* wurtzite gallium mononitride (#186), phosphorus-boron pair (PN–BGa), charge state 0: r²SCAN (remark: such values missed their lab check, which had only other elements) initial-state Ga 2p core-level shift (CLS) in binding energy vs. pristine bulk, mean over 3 atoms 2.8 Å from the defect centre 0.04 eV, initial-state shift in Ga 2p core-electron binding energy (ΔCEBE) from its perfect-crystal value, for a single atom 3.0 Å from the defect center 0.22 eV, initial-state Ga 2p core-level shift (CLS) in binding energy vs. pristine bulk, mean over 4 atoms 3.2 Å from the defect centre 0.15 eV, initial-state Ga 2p core-level shift (CLS) in binding energy vs. pristine bulk, mean over 2 atoms 3.6 Å from the defect centre 0.04 eV, initial-state Ga 2p core-level shift (CLS) in binding energy vs. pristine bulk, mean over 2 atoms 3.8 Å from the defect centre 0.00 eV
* InGaZnO4 (P2/m), Ga on Zn's site next to N on O's site, Ga and Zn ordered in rows, charge 0, on the O site with 2 Ga at 1.89 to 1.90 Å and 2 Zn at 1.99 to 2.34 Å: r²SCAN (remark: such values missed their lab check, which had only other elements) initial-state shift in Ga 2p core-electron binding energy (ΔCEBE) from its perfect-crystal value, for a single atom 1.0 Å from the defect center -0.19 eV, initial-state Ga 2p core-level shift (CLS) in binding energy vs. pristine bulk, mean over 2 atoms 2.4 Å from the defect centre -0.12 eV, initial-state shift in Zn 2p core-electron binding energy (ΔCEBE) from its perfect-crystal value, for a single atom 2.4 Å from the defect center -0.03 eV, initial-state shift in Zn 2p core-electron binding energy (ΔCEBE) from its perfect-crystal value, for a single atom 4.1 Å from the defect center 0.11 eV